Computed values

InAl7N8 (space group Cm), As on Al's site, an ordered alloy, on the 2a site with 4 N neighbours at a mean 1.91 Å by r²SCAN -> no. of unpaired electrons for defect charge +2 0.0, no. of unpaired electrons for defect charge 0 0.0, no. of unpaired electrons for defect charge -1 1, no. of unpaired electrons for defect charge -2 0.0, μ_As in the PAW sphere at defect charge state q = -1 0.29 Bohr magnetons
unsupported 8-cation-layer slab model of the (10-10) surface of α-Al<sub>2</sub>O<sub>3</sub> (corundum, R-3c), bare slab, Miller indices for a 4.8 × 4.8 × 13.0 Å cell by PBEsol on r²SCAN+rVV10 geometries (remark: not checked against measurements) -> surface energy γ (mean of both faces) 2.29 J/m^2, energy relative to the bulk α (corundum, R-3c) phase 549.0 meV per cation, size of the vacuum-level shift from one face to the other 0.00 eV
amorphous HfO<sub>2</sub> with 6.7 OH/nm², methoxo(methyl)bis(methylcyclopentadienyl)hafnium adsorbed on a full inhibitor layer of acetylacetone (enol) (bound by Hacac + OH* → C5H7O2* + H2O; 3.3 per nm²), less one molecule per cell,, 10 Pa gas pressure, 1.19 nm² cell by transition-state theory on ωB97M-V//r²SCAN+rVV10 (remark: not checked against measurements; one patch of a glass that a learned potential made; with estimated vibrations) -> log10 of the equilibrium site occupancy (fraction of sites) by the intact molecule at 250 °C, neglecting reactions -6.3
CuAu-ordered Ga<sub>0.5</sub>Al<sub>0.5</sub>As, tungsten interstitial (W<sub>i</sub>), alloy with ordered site occupancies, growth conditions best suited to forming the defect, μ_W − μ_W(elemental) = 0 eV by r²SCAN with HSE06 band edges (remark: a lower state may be missing; the defect may not keep this charge in a larger cell; not checked against measurements) -> defect formation energy at the valence band maximum (q = -1) 7.07 eV
amorphous SiO<sub>2</sub> with 4.1 OH/nm², reaction O-H* + (O)2BCl* → (O)3B* + HCl (later ligand exchange; following O-H* + BCl3 → O-BCl2* + HCl and then O-H* + O-BCl2* → (O)2BCl* + HCl; the grafted B is bonded to two O of the surface), surface cell area 1.45 nm² by transition-state theory on ωB97M-V//r²SCAN+rVV10 with a CCSD(T) cluster correction (remark: r2SCAN+rVV10 missed its lab check on barriers; may be largely strain; one patch of a glass that a learned potential made) -> lg(k/s⁻¹), path start → TS, at 100 °C -13.8, lg(k/s⁻¹), path start → TS, at 200 °C -8.3, lg(k/s⁻¹), path start → TS, at 300 °C -4.7, lg(k/s⁻¹), path start → TS, at 400 °C -2.2
Ru(C6H6)(chd) adsorbed on Ru(10-11), chd: 1,3-cyclohexadiene by rev-vdW-DF2 (remark: this method missed its lab check on binding energies) -> G<sub>ads</sub> (harmonic), 10 Pa, 200 °C -0.58 eV, G<sub>ads</sub> (harmonic), 10 Pa, 300 °C -0.30 eV, G<sub>ads</sub> (harmonic), 10 Pa, 400 °C -0.01 eV
the gas-phase ligand exchange NbF5 + Al(C2H5)3 → Nb(C2H5)F4 + Al(C2H5)2F by ωB97M-V//ωB97X-D3(BJ) (remark: not checked against measurements) -> enthalpy change of the reaction at 298 K -53.5 kJ mol⁻¹, reaction free energy ΔG at 100 °C and 1 bar -61.6 kJ mol⁻¹, reaction free energy ΔG at 200 °C and 1 bar -63.9 kJ mol⁻¹, reaction free energy ΔG at 300 °C and 1 bar -66.3 kJ mol⁻¹, reaction free energy ΔG at 400 °C and 1 bar -68.7 kJ mol⁻¹
GaN, layered hexagonal, buckling suppressed by constraint, Y dopant on 16.7% of cation sites, lattice-matched in plane to wurtzite (0001), biaxially strained by +1%, one SQS supercell (Ga<sub>40</sub>Y<sub>8</sub>N<sub>48</sub>) by PBEsol (remark: not checked against measurements) -> energy relative to the wurtzite film 377.2 meV per formula unit
Σ97 (940)[001] symmetric tilt grain boundary in fcc Cu by LAK + Landauer transport (remark: the same calculation in r2SCAN missed its lab check) -> AR 0.153 fΩ m², mean reflection coefficient for electrons 15.0 %, ballistic Landauer conductance per unit area 0.9792 ×10¹⁵ S/m²
amorphous indium-gallium oxide (2:1 In:Ga), O atom (bonded to 1 In and 2 Ga; 3.02 Å from the defect) at an O vacancy (charge 0; the missing O was bonded to 2 In and 1 Ga; nearest metals In at 1.7 Å, In at 1.7 Å, Ga at 2.6 Å, Ga at 3.1 Å and Ga at 3.3 Å) by r²SCAN (remark: such values missed their lab check; a learned potential made the glass; it may ionize in a larger cell) -> ¹⁷O quadrupole coupling constant (C_Q) 5.21 MHz, asymmetry parameter η of the electric field gradient tensor 0.24
wurtzite AlN with P on 4.17% of the anion sites, stress-free, Al48P2N46 cell by r²SCAN+rVV10 (remark: not checked against measurements) -> lattice constant a 3.136 Å, unit-cell parameter c 5.018 Å
β-Si3N4 (space group P63/m), Sb on Si's site, net spin 1 μB at charge 0 and 0 μB at charge -1, in a metastable form at charge 0 by HISS (remark: it has rearranged away from the named sites; one charge is never the lowest (negative U); such barriers missed their lab check, and real ones can be far lower) -> E<sub>b</sub> (Marcus), hole capture, q = -1 0.38 eV
sublimation 1/2 Ga2(OtBu)6(s) → GaC12H27O3(g), molecular crystal, space group P-1, 1 formula unit per primitive cell, hypothetical packing copied from the In analogue, an ordered model of a disordered crystal by rev-vdW-DF2 (remark: this method missed its lab check on differences between like compounds; probably too high, as the crystal has no thermal expansion or disorder) -> Δ<sub>sub</sub>S at 298 K and 1 bar 239 J/(mol K)
O at an interstitial site in amorphous In-Ga oxide (In:Ga = 1:1 at. ratio), at a site where it rests at charge 0 as a peroxide ion, with O bonded to Ga at 1.93 Å, and O bonded to Ga at 1.87 Å, Ga at 1.91 Å by HSE06 (remark: a learned potential made the glass; not checked against measurements, and a related check on crystals missed; a single hole may be bound too weakly; one site in one model) -> (0/1-) defect level below the bottom of the conduction band 0.82 eV, (1-/2-) defect level below the bottom of the conduction band 1.16 eV, (0/1-) defect level above the top of the valence band 1.82 eV, (1-/2-) defect level above the top of the valence band 1.48 eV
gaseous Pd(hfac)⁻, singlet, anion of: (hexafluoroacetylacetonato)palladium by r²SCAN-D4//ωB97X-D3(BJ) -> E(triplet) − E(singlet) 0.23 eV
TiN(111) with θ(O) = 1 at the next N sites and θ(H) = 1/3 on top of the O, reaction O-H* + HfCp2Me2 → O-Hf(C5H5)2Me* + CH4 (HfCp2Me2 = bis(cyclopentadienyl)dimethylhafnium), 0.93 nm² surface unit cell by rev-vdW-DF2//r²SCAN+rVV10 (remark: r2SCAN+rVV10 missed its lab check on barriers; a higher saddle may lie on the way) -> transition-state energy relative to the adsorbed state 0.75 eV, apparent barrier (transition state vs. separated reactants) -0.11 eV